r²SCAN+U run on Zn2FeCr3O8 (R-3m), at 300 K finished: median free path (heat carriers) = 250 nm, median speed (heat carriers) = 3.8 km/s, median lifetime (heat carriers) = 51 ps
PBEsol run on Mn2RuSn (I-4m2) finished: plasma energy (carriers by spin, one) = 2.9 eV, states at Fermi level (carriers by spin, one) = 0.54 per eV per atom, electron phonon coupling lambda (carriers by spin, one) = 0.62, transport electron phonon coupling (carriers by spin, one) = 0.63, plasma energy (carriers by spin, other) = 1.4 eV, states at Fermi level (carriers by spin, other) = 0.10 per eV per atom
r2SCAN run on CuAlCr4S8 (F-43m) finished: highest mode slope = 8.3 cm-1/GPa, highest mode Gruneisen parameter = 1.90, least Gruneisen parameter of modes from 50 cm-1 = 0.0, bulk modulus = 98 GPa
r²SCAN+U run on Sr4MnF10 (I4/m) (remark: without LO-TO splitting) finished: highest zone-center phonon frequency = 359 cm⁻¹